- CdAc₂O₄ (space group Pbca): r²SCAN E_form -2.87 eV per atom
- AlRuReSi₂ (space group Cmcm): r²SCAN E_form -0.62 eV per atom
- Co₂BaP₄ (space group I4/mmm): r²SCAN E_form -0.68 eV per atom
- Pa₃CsO₂N₄ (space group C2/c): r2SCAN+rVV10 E_form -2.35 eV per atom